With r2SCAN with spin-orbit coupling, we obtain for orthorhombic Cs2SrCdBiAs in Pmc21, No. 26 a r2SCAN spin splitting at the conduction band minimum of 86 meV, a r²SCAN linear spin-splitting constant α_CBM of 2.36 eV Å, a r2SCAN Rashba fraction of the CBM spin texture of 69 %, a fraction of the CBM spin texture along a single axis (r2SCAN) of 96 %, an overall single-axis fraction of the CBM spin texture (r2SCAN) of 95 % and a valley splitting at the valence band maximum (r2SCAN) of 0.000 meV.
Calculations on rhombohedral PbGeTeSe in R3m, No. 160 with r2SCAN with spin-orbit coupling yield a r2SCAN spin splitting at the conduction band minimum of 100 meV, a r²SCAN linear spin-splitting constant α_CBM of 2.02 eV Å, a r2SCAN Rashba fraction of the CBM spin texture of 95 %, a fraction of the CBM spin texture along a single axis (r2SCAN) of 65 %, an overall single-axis fraction of the CBM spin texture (r2SCAN) of 53 % and a valley splitting at the valence band maximum (r2SCAN) of 0.000 meV.